compound & space group & method & result \\
\hline
Mn₂Rh & Cmcm & r²SCAN & states at the Fermi level per eV per atom of its element (Mn 3d) 0.30; states at the Fermi level per eV per atom of its element (Rh 4d) 0.41 \\
Y₂PdPt & P4/mmm & r²SCAN & states at the Fermi level per eV per atom of its element (Y 4d) 0.59; states at the Fermi level per eV per atom of its element (Pd 4d) 0.18; states at the Fermi level per eV per atom of its element (Pt 5d) 0.20 \\
MnFe2PtN & P4/mmm & r²SCAN & states at the Fermi level per eV per atom of its element (Mn 3d) 0.31; states at the Fermi level per eV per atom of its element (Fe 3d) 0.90; states at the Fermi level per eV per atom of its element (Pt 5d) 0.22; states at the Fermi level per eV per atom of its element (N 2p) 0.11 \\
Gd2RhAu & Amm2 & r²SCAN & states at the Fermi level per eV per atom of its element (Gd 5d) 0.72; states at the Fermi level per eV per atom of its element (Gd 4f) 0.033; states at the Fermi level per eV per atom of its element (Rh 4d) 0.22; states at the Fermi level per eV per atom of its element (Au 5d) 0.055 \\
Ba₂Au₁₇ & R-3m & r²SCAN & states at the Fermi level per eV per atom of its element (Ba 5d) 0.22; states at the Fermi level per eV per atom of its element (Au 5d) 0.051 \\
Sr₂IrGa & R3m & r2SCAN+rVV10 & states at the Fermi level per eV per atom of its element (Sr 4d) 0.48; states at the Fermi level per eV per atom of its element (Ir 5d) 0.42; states at the Fermi level per eV per atom of its element (Ga 4s) 0.071; states at the Fermi level per eV per atom of its element (Ga 4p) 0.47 \\
Hf₃Fe₄Ge₂Si₂ & Immm & r²SCAN & states at the Fermi level per eV per atom of its element (Hf 5d) 0.46; states at the Fermi level per eV per atom of its element (Fe 3d) 0.82; states at the Fermi level per eV per atom of its element (Ge 4s) 0.008; states at the Fermi level per eV per atom of its element (Ge 4p) 0.11; states at the Fermi level per eV per atom of its element (Si 3p) 0.12 \\
Zr6PtBi2 & P-62m & r²SCAN & states at the Fermi level per eV per atom of its element (Zr 4d) 0.82; states at the Fermi level per eV per atom of its element (Pt 5d) 0.18; states at the Fermi level per eV per atom of its element (Bi 6s) 0.006; states at the Fermi level per eV per atom of its element (Bi 6p) 0.056 \\
Y₃CuGa₁₂ & P4/mmm & r²SCAN & states at the Fermi level per eV per atom of its element (Y 4d) 0.37; states at the Fermi level per eV per atom of its element (Cu 3d) 0.086; states at the Fermi level per eV per atom of its element (Ga 4s) 0.072; states at the Fermi level per eV per atom of its element (Ga 4p) 0.19 \\
MgNiPdIn & F-43m & r²SCAN & states at the Fermi level per eV per atom of its element (Ni 3d) 0.74; states at the Fermi level per eV per atom of its element (Pd 4d) 0.24; states at the Fermi level per eV per atom of its element (In 5s) 0.071; states at the Fermi level per eV per atom of its element (In 5p) 0.52 \\
NdPdSn & P-62m & r²SCAN & states at the Fermi level per eV per atom of its element (Nd 5d) 0.44; states at the Fermi level per eV per atom of its element (Pd 4d) 0.12; states at the Fermi level per eV per atom of its element (Sn 5s) 0.030; states at the Fermi level per eV per atom of its element (Sn 5p) 0.20 \\
WFe₁₄Ge & Cmmm & r²SCAN & states at the Fermi level per eV per atom of its element (W 5d) 0.74; states at the Fermi level per eV per atom of its element (Fe 3d) 0.53; states at the Fermi level per eV per atom of its element (Ge 4s) 0.061; states at the Fermi level per eV per atom of its element (Ge 4p) 0.15 \\
Ca₂Rh₄AgSb₃ & P-4m2 & r²SCAN & states at the Fermi level per eV per atom of its element (Ca 3d) 0.34; states at the Fermi level per eV per atom of its element (Rh 4d) 0.61; states at the Fermi level per eV per atom of its element (Ag 4d) 0.097; states at the Fermi level per eV per atom of its element (Sb 5s) 0.039; states at the Fermi level per eV per atom of its element (Sb 5p) 0.55 \\
Y₃Al₄Ge₂ & C2/m & r²SCAN & states at the Fermi level per eV per atom of its element (Y 4d) 0.53; states at the Fermi level per eV per atom of its element (Al 3p) 0.15; states at the Fermi level per eV per atom of its element (Ge 4s) 0.024; states at the Fermi level per eV per atom of its element (Ge 4p) 0.095 \\
FeCo₁₀B₃ & Fm-3m & r²SCAN & states at the Fermi level per eV per atom of its element (Fe 3d) 0.36; states at the Fermi level per eV per atom of its element (Co 3d) 1.14; states at the Fermi level per eV per atom of its element (B 2p) 0.19 \\
ScMo2 & P63/mmc & r²SCAN & states at the Fermi level per eV per atom of its element (Sc 3d) 0.91; states at the Fermi level per eV per atom of its element (Mo 4d) 0.91 \\
Mg₆ZnGa & Amm2 & r²SCAN & states at the Fermi level per eV per atom of its element (Zn 3d) 0.006; states at the Fermi level per eV per atom of its element (Ga 4s) 0.077; states at the Fermi level per eV per atom of its element (Ga 4p) 0.46 \\
Ag₆SnF₁₂ & R-3 & r²SCAN & states at the Fermi level per eV per atom of its element (Ag 4d) 0.94; states at the Fermi level per eV per atom of its element (Sn 5s) 0.012; states at the Fermi level per eV per atom of its element (Sn 5p) 0.009; states at the Fermi level per eV per atom of its element (F 2p) 0.19 \\
La₃Rh₂Pd₂Ge₄ & Immm & r²SCAN & states at the Fermi level per eV per atom of its element (La 5d) 0.87; states at the Fermi level per eV per atom of its element (La 4f) 0.085; states at the Fermi level per eV per atom of its element (Rh 4d) 0.41; states at the Fermi level per eV per atom of its element (Pd 4d) 0.22; states at the Fermi level per eV per atom of its element (Ge 4s) 0.016; states at the Fermi level per eV per atom of its element (Ge 4p) 0.44 \\
Hf₆FeGe₂ & P-62m & r²SCAN & states at the Fermi level per eV per atom of its element (Hf 5d) 0.88; states at the Fermi level per eV per atom of its element (Fe 3d) 0.97; states at the Fermi level per eV per atom of its element (Ge 4s) 0.010; states at the Fermi level per eV per atom of its element (Ge 4p) 0.14 \\
Pd3CrS4 & P-43m & r²SCAN & states at the Fermi level per eV per atom of its element (Pd 4d) 0.71; states at the Fermi level per eV per atom of its element (Cr 3d) 0.44; states at the Fermi level per eV per atom of its element (S 3p) 0.59 \\
LaPd₂Au₄ & I4/mmm & r²SCAN & states at the Fermi level per eV per atom of its element (La 5d) 0.77; states at the Fermi level per eV per atom of its element (La 4f) 0.074; states at the Fermi level per eV per atom of its element (Pd 4d) 0.25; states at the Fermi level per eV per atom of its element (Au 5d) 0.065 \\
V₂W₂Mo₃ & C2/m & r²SCAN & states at the Fermi level per eV per atom of its element (V 3d) 0.61; states at the Fermi level per eV per atom of its element (W 5d) 0.29; states at the Fermi level per eV per atom of its element (Mo 4d) 0.32 \\
GaAl₂Ge & R3m & r²SCAN & states at the Fermi level per eV per atom of its element (Ga 4s) 0.052; states at the Fermi level per eV per atom of its element (Ga 4p) 0.23; states at the Fermi level per eV per atom of its element (Al 3p) 0.13; states at the Fermi level per eV per atom of its element (Ge 4s) 0.027; states at the Fermi level per eV per atom of its element (Ge 4p) 0.18 \\